* cubic Fe3Ga (No. 225), on the lattice of Fe3Si: GGA-PBEsol density of states N(E) averaged over approximately EF ± 0.2 eV 0.844 states/eV per atom, Fermi velocity averaged over the Fermi surface 2.381 10⁵ m/s, DOS spin polarization near EF -14.27 %, highest spin moment of any atom 2.281 μ_B [experiment: unstrained Fe3Ga (Fm-3m): ordered moment = 2.18 μB (for Fe, 298 K, site D)]
* orthorhombic AuPd (No. 74): GGA-PBEsol (remark: doubtful) density of states N(E) averaged over approximately EF ± 0.4 eV 0.679 states/eV per atom
* tetragonal In2O6SiZn (No. 87): LDA formation energy -1.98 eV atom⁻¹
* hexagonal Br3Cl3LaY (No. 174), +1.5% biaxial strain in the (0001) plane: GGA-PBE (remark: doubtful) CBM effective mass 3.16 m0